{"compound": "dissociative attachment process e + ReO2(NH2) → O⁻ + ReO(NH2) in the gas phase", "method": "PBE0-D3(BJ)//ωB97X-D3(BJ)", "remark": "not checked against measurements", "thermochemical threshold energy at 0 K [eV]": 5.73}
{"compound": "N interstitial at the asymmetric Σ75 (3 -4 0)/(2 -11 10) grain boundary in fcc Cu (misorientation 52.2°)", "system": "position 3 in the MLIP stability order of 90 sites (most stable = 1), coverage of 1.04 solute atoms per nm²", "method": "r2SCAN", "remark": "may depend on the cell's size", "shortest N-Cu distance [Å]": 1.99, "Bader charge of the N solute [e]": -1.19, "Voronoi volume of the N solute [Å³]": 8.4}
{"compound": "beta-Ga2O3", "system": "O vacancy, charge +1, spin 1/2, on the O site with 3 Ga at a mean 1.91 Å, about Cs symmetry, nucleus: O with 4 Ga at 1.87 to 2.07 Å, 1.87 Å from the atom with the most spin", "method": "HSE06", "remark": "this charge is never the stable one", "principal ¹⁷O hyperfine value (smallest in size) [MHz]": -25.0, "principal ¹⁷O hyperfine value (middle in size) [MHz]": -25.3, "principal ¹⁷O hyperfine value (largest in size) [MHz]": -43.3, "core-polarization part of the isotropic ¹⁷O hyperfine coupling [MHz]": 4.39}
{"compound": "NH2* → NH* + H* on Ir(111) precovered with 5.8 × 10¹⁴ NH cm⁻²", "system": "slab cell with a surface area of 1.03 nm²", "method": "rev-vdW-DF2", "remark": "this method missed its lab check on clean surfaces' barriers", "activation barrier from the adsorbed reactant [eV]": 1.23, "reverse activation barrier from the separately adsorbed products [eV]": 1.24, "energy of the transition state less that on the clean surface, both relative to the gas [eV]": 0.86}
{"compound": "bare C54-phase TiSi2(001)", "system": "MoCl5 adsorbed on a full inhibitor layer of acetylacetone (enol) (bound by Hacac → C5H7O2* + H*; 2.6 per nm²), less one molecule per cell,, at a gas pressure of 10 Pa, in a 1.57 nm² simulation cell", "method": "transition-state theory on rev-vdW-DF2//r2SCAN+rVV10", "remark": "not checked against measurements; the slab has a lower form; with estimated vibrations", "log10 of the equilibrium fractional coverage by the intact molecule, ignoring reactions (400 °C)": 0.0}
{"compound": "fifth transition state in the aqueous cleavage of the Si-O bond of SiF3-OSi(OH)3 (a cluster model of SiO2) by H2PO4⁻", "system": "3 further explicit waters, etchant at 1 mol/L, associative path; at this point: Si-O breaks", "method": "B3LYP-D4/C-PCM", "Si-O distance (bond to the leaving group) [Å]": 2.482, "magnitude of the imaginary frequency [cm-1]": 34}
{"compound": "aqueous cleavage of the Si-C bond of SiF-CH2 at a corner of the cage Si4(CH2)6, whose other corners bear H (a cluster model of SiC) by water", "system": "microsolvated by 3 additional waters, in pure water, associative channel, not the lowest located", "method": "ωB97M-V/SMD//B3LYP-D4", "remark": "this method missed its lab check", "Gibbs energy barrier at 25 °C (largest rise from the reactants or any minimum reached first) [kJ/mol]": 198.7}
{"compound": "C2H6 adsorbed on the N termination of epsilon-TaN(10-11)", "method": "rev-vdW-DF2", "shortest bond from adsorbate C to surface Ta [Å]": 2.67, "shortest bond from adsorbate H to surface Ta [Å]": 2.21, "longest C-H bond length within the adsorbate [Å]": 1.13, "C-C bond length within the adsorbate [Å]": 1.52}
{"compound": "GaInZnO4", "space_group": "R3m", "system": "Hf substituting for Zn, ordered structure, +2 charge state, defect concentration 1×10²⁰ cm⁻³, electron-phonon scattering neglected", "method": "HSE06 (partly with r2SCAN force constants) + T-matrix and Boltzmann transport", "remark": "the same calculation in r2SCAN missed its lab check on dopants that give free carriers; the defect's scattering is probably a little low; the real, disordered material conducts heat much less well", "mean phonon-defect scattering rate (0.5 THz) [ns⁻¹]": 0.026, "mean phonon-defect scattering rate (1 THz) [ns⁻¹]": 0.47, "mean phonon-defect scattering rate (1.5 THz) [ns⁻¹]": 3.0, "mean phonon-defect scattering rate (2 THz) [ns⁻¹]": 16, "mean phonon-defect scattering rate (3 THz) [ns⁻¹]": 67, "mean phonon-defect scattering rate (4 THz) [ns⁻¹]": 57}
{"compound": "low-cristobalite SiO2(101) carrying 4.9 single silanol (≡Si–OH) sites per nm²", "system": "etch step (*O)2TiF2 + HF(g) → (*O)TiF3 + *OH (HF breaking the Ti-O back bond; once the site has reacted with 1 HF; Ti in place of the reacting Si atom; the site also has a dative bond to *OH), A_cell = 1.63 nm²", "method": "HSE06-D3(BJ)//r2SCAN+rVV10", "remark": "not checked against measurements; other bonds change too", "reaction energy (from the separated reactants to the product, at the best site found) [eV]": -0.38}
{"compound": "gaseous LaCl⁻", "system": "doublet, anion of: lanthanum monochloride", "method": "ωB97X-D3(BJ)", "zero-point energy [eV]": 0.018, "harmonic wavenumber [cm-1]": 289}
{"compound": "single Mo adatom on W(110) with Cu in a quarter of its top layer", "method": "r2SCAN+rVV10", "remark": "the added element's arrangement is assumed", "distance to the nearest W atom (at the easiest hop's saddle) [Å]": 2.31, "height above the clean surface's outermost atom (at the easiest hop's saddle) [Å]": 1.75, "Bader charge (at the easiest hop's saddle) [e]": 0.08, "magnitude of its Hirshfeld spin moment (at the easiest hop's saddle) [μB]": 0.00}
{"compound": "SiH2 adsorbate on the Co/Si-terminated CoSi(100) slab with a pre-existing Si adlayer of 12.8 atoms nm⁻²", "system": "slab cell with a surface area of 1.17 nm²", "method": "optB88-vdW//rev-vdW-DF2", "remark": "the same calculation in rev-vdW-DF2 missed its lab check on clean surfaces", "formation energy (against SiH4(g) and H2(g)) [eV]": -0.32, "change in adsorption energy from the clean surface (positive if weaker) [eV]": 0.43}
{"compound": "amorphous indium zinc oxide with an atomic In:Zn ratio of 5:1", "system": "In atom (bonded to 5 O at 1.99 to 2.32 Å), quenched sample no. 1, free of defects", "method": "r2SCAN with semicore states", "remark": "such values missed their lab check, which had only other elements; a learned potential made the glass; the sign means little, as η is near 1", "quadrupole coupling C_Q of ¹¹⁵In [MHz]": -133}
{"compound": "elementary step Ru(C2H5)* + * → Ru* + C2H5* on Ru(0001)", "method": "optB88-vdW//rev-vdW-DF2", "remark": "the same calculation in rev-vdW-DF2 missed its lab check", "activation barrier from the adsorbed reactant [eV]": 0.54}
{"compound": "unsupported 4-cation-layer (011) slab cleaved from ferroelectric o-HfO2 (Pca21)", "system": "Ps along c, 1 × (OH⁻ on the + face, H⁺ on the − face) adsorbed per cell of area 37 Å²", "method": "r2SCAN+rVV10", "remark": "not checked against measurements", "mean bond length of O bound to 2 cations (at the polarization's negative face) [Å]": 2.03, "mean Bader charge of O bound to 2 cations (at the polarization's negative face) [e]": -1.30, "mean bond length of O bound to 3 cations (at the polarization's negative face) [Å]": 2.11, "mean Bader charge of O bound to 3 cations (at the polarization's negative face) [e]": -1.31, "mean bond length of OH bound to 2 cations (at the polarization's negative face) [Å]": 2.20, "mean Bader charge of OH bound to 2 cations (at the polarization's negative face) [e]": -0.71}